{"compound": "FeSi-type RuSi", "space_group": "P213", "system": "interstitial Ni", "method": "DFT-HSE06", "closest nickel–silicon distance, charge state 0 [Å]": 2.02, "closest nickel–silicon distance, charge state -1 [Å]": 2.03, "closest nickel–silicon distance, charge state -2 [Å]": 2.03}